Calculated properties

With B2GP-PLYP-D3(BJ)//ωB97X-D3(BJ), we obtain for the gas-phase dissociative ionization e⁻ + WO2H(OiPr) → W(O)H(OiPr)⁺ + O + 2 e⁻ (remark: not checked against measurements) a thermodynamic threshold (T = 0 K) of 15.04 eV.